First-principles data

## α-cristobalite SiO2(101) with 4.9 Cl per nm², etch step (*O)3SiCl + HF(g) + H2O(g) → (*O)2SiClF + *OH + H2O(g) (HF breaking the Si-O back bond, with H2O as the proton's relay), 1.63 nm² cell
HSE06-D3(BJ)//r²SCAN+rVV10 results
lowest unoccupied level of the slab (after the step, with any gaseous product gone, relative to vacuum): -1.46 eV

## Ge(100)-(2×1), with one H on each dimer atom, etch step (*Ge)2(*GeH)Ge• + HCl(g) → (*Ge)2(*GeH)GeCl + H(g) (the dangling bond taking Cl from HCl), 1.28 nm² cell
r²SCAN+rVV10 results
remark: its k-points omit Γ, so the gap may be too wide
lowest unoccupied level of the slab (after the step, with any gaseous product gone, relative to vacuum): -3.83 eV

## Si(110), with one F on each top Si atom, etch step (*Si)(*SiF)2SiF + H2O(g) → (*Si)(*SiF)2Si(OH) + HF(g) (H2O replacing F), 1.25 nm² cell
r²SCAN+rVV10 results
remark: its k-points omit Γ, so the gap may be too wide
lowest unoccupied level of the slab (after the step, with any gaseous product gone, relative to vacuum): -4.89 eV

## β-Si3N4(0001) (Cl: 6.0 nm⁻², NH: 6.0 nm⁻²), etch step (*N)SiCl3 + HCl(g) → *NH + SiCl4(g) (HCl breaking the last Si-N back bond; once the site has reacted with 2 HCl), computational cell spanning 1.50 nm² in the surface plane
r²SCAN+rVV10 results
remark: includes the strain of a crowded layer; one edge is a state of the slab's back
lowest unoccupied level of the slab (after the step, with any gaseous product gone, relative to vacuum): -1.65 eV